Crystal; Theory; Remark; Result; observed
YRh on Ga2AsSb(001); r2SCAN meta-GGA; -; interface energy -0.29 J/m²; -
Y6WO12(01-12) [R-3] with a Nb(100) [Im-3m] overlayer; r²SCAN+rVV10; this method failed a lab check: work of separation; work of separation 1.93 J/m²; -
film of Pt(001) on Ga2O3(010) (β-gallia structure); r²SCAN+rVV10; -; spacing 1.84 Å; -
a-SiO2/largely crystalline HfO2 with a layer of (Lu,Nb)Ox, Lu:Nb = 50:50, at 3.6×10¹⁴ cations/cm²; r2SCAN meta-GGA; "a learned potential made the glass; this method failed its lab check"; "threshold shift -0.045 V; added thickness 1.471 Å; energy per cation from its crystalline oxide 0.085 eV"; -
CdAs2(110) [I4122]/InBr(010) [Cmcm]; r²SCAN+rVV10 with HSE06 band edges; -; "valence offset (film less substrate) 0.01 eV; conduction offset (film less substrate) -0.39 eV"; -
NiAs(10-11) [P63/mmc] with a NiSi2(110) [Fm-3m] overlayer; r²SCAN+rVV10; -; "work of separation 2.36 J/m²; shortest distance across 2.14 Å; contact potential 0.09 eV"; -
Rh(111) [Fm-3m] contact to Li2O(111) [Fm-3m]; r²SCAN+rVV10 with HSE06 band edges; this method failed a lab check: a barrier's change between two metals on one substrate; "electron barrier 4.67 eV; hole barrier 1.99 eV"; -
Ge(100) [Fd-3m]/Si(100) [Fd-3m], fit 2; r²SCAN+rVV10 with HSE06 band edges; this method missed its lab check; conduction offset (film less substrate) 0.38 eV; the interface of Ge with Si: conduction band offset 0.16 eV (Si's edge is the higher, average over several interfaces, amorphous or crystalline overlayers, photoemission)
crystalline Nb3TaC4/amorphous HfO2 gate stack, with 4.5 O/nm² at the interface; r2SCAN meta-GGA; a learned potential made the glass; work function of the parted electrode 5.147 eV; -
Pd2Ge on Ge(110); r²SCAN with HSE06 band edges; -; "electron barrier 0.58 eV; hole barrier 0.07 eV"; -
Ir(001) on La2O3(0001) (A-type sesquioxide structure); r²SCAN+rVV10; this method failed a lab check: a work of adhesion's change between two substrates; "work of separation 1.65 J/m²; work of adhesion (at most twice the metal's surface energy) 1.65 J/m²; contact angle 122 degrees"; -
AlMo on amorphous Al2O3; r²SCAN with HSE06 band edges; "a learned potential made the glass; doubtful"; hole barrier 4.657 eV; -
CuInTe2(103) [I-42d]/CuGaTe2(103) [I-42d], fit 2; r²SCAN+rVV10 with HSE06 band edges; not checked against measurements; "valence offset (film less substrate) -0.04 eV; conduction offset (film less substrate) -0.41 eV"; -
ZnP2(001) [P43212] with a Zn(0001) [P63/mmc] overlayer; r²SCAN+rVV10; this method failed a lab check: work of separation; work of separation 0.79 J/m²; -
bilayer VRhTe4; r²SCAN+rVV10; this method failed a lab check: work of separation; work of separation 0.428 J/m²; -
SnSe2 on In2Se3-oct; r²SCAN+rVV10 with HSE06 band edges; -; electron barrier from the lower sheet into the upper 0.321 eV; -
P-4m2 Ga2AsP(112) [zincblende (110)] on Fd-3m Si(110), fit 2; r²SCAN+rVV10 with dielectric-dependent hybrid r²SCAN band edges; not checked against measurements; "valence offset (film less substrate) -0.13 eV; conduction offset (film less substrate) 0.60 eV"; -
Rb2ZnCl4(001) [Pnma] with a MnS(100) [Fm-3m] overlayer; r²SCAN+rVV10; -; "work of separation 0.31 J/m²; shortest distance across 2.81 Å; interface dipole 1.08 eV"; -
Ca3Ti2O7(100) [Cmc21] with a Ta(100) [Im-3m] overlayer; r²SCAN+rVV10; this method failed a lab check: work of separation; work of separation 1.97 J/m²; -
P-4m2 CdZnTe2(100) [zincblende (110)] on Fm-3m RbBr(100); r²SCAN+rVV10 with HSE06 band edges; -; "valence offset (film less substrate) 1.93 eV; conduction offset (film less substrate) -1.90 eV"; -
Pt3Sn(111) on Sc2Si2O7(111) (thortveitite structure); r²SCAN+rVV10 with HSE06 band edges; -; electron barrier 2.65 eV; -
Nb2O5(111) [C2/c] with a Nb3Al2C(100) [P4132] overlayer; r²SCAN+rVV10; this method failed a lab check: work of separation; work of separation 2.08 J/m²; -
In0.3125Al0.6875As0.9375P0.0625/In0.125Al0.875As0.0625P0.9375 heterojunction, (001) orientation, at the in-plane lattice constant of Al0.625Ga0.375As; HSE06 + spin-orbit coupling; -; "electron barrier from the first layer into the second -0.388 eV; hole barrier from the first layer into the second 0.531 eV; calculated first layer's gap 1.786 eV; calculated second layer's gap 1.930 eV"; -
β-Al1.25In0.25Ga0.5O3/β-AlGaO3 heterojunction, (010) orientation, at the in-plane lattice constant of β-Al1.25In0.25Ga0.5O3; a dielectric-dependent hybrid + spin-orbit coupling; -; "electron barrier from the first layer into the second 0.370 eV; calculated first layer's gap 6.031 eV; calculated second layer's gap 6.285 eV"; -